Al2Ag (space group P-3m1) by r²SCAN => ρλ product along the least favorable axis 12.7 ×10⁻¹⁶ Ω m²
Hg (elemental mercury) (space group Cmmm) by r²SCAN => ρλ product along the least favorable axis 14.7 ×10⁻¹⁶ Ω m²